Calculated properties

| Crystal | Case | Theory | Remark | Solution energy at the most stable site (relative to the free gas, negative if bound, median of 5 cells) [eV] |
|---|---|---|---|---|
| methyl-terminated OSG (SiCOH) with Me/Si = 1.0 (Si22C22O33H66 cell) | one CO molecule | rev-vdW-DF2 on r2SCAN+rVV10 geometries | not checked against measurements; the glass is a bond-switching model | -0.20 |